Compound  Symmetry  System  Theory  Result
HfZrO4  Pc  Al on Hf's site next to Ta on Hf's site, polar orthorhombic phase, Hf and Zr in alternate (001) planes, charge -1, spin 1/2, about C1 symmetry, nucleus: Zr with 7 O at 2.02 to 2.31 Å, 3.43 Å from the atom with the most spin  DFT-HSE06  spin-up minus spin-down electron count in the atom's Voronoi cell 0.010 electrons; s-projected spin magnetization within the atom's PAW sphere 0.002 electrons; integrated d spin density inside the atomic PAW sphere 0.008 electrons
4H-SiC  -  Sc<sub>Si</sub> defect, 4H polytype, charge 0, spin 1/2, on the quasi-cubic site of Si, about Cs symmetry, nucleus: C with 4 Si at 1.90 to 1.93 Å, 3.18 Å from the atom with the most spin  r2SCAN on HSE06 geometries  spin-up minus spin-down electron count in the atom's Voronoi cell 0.034 electrons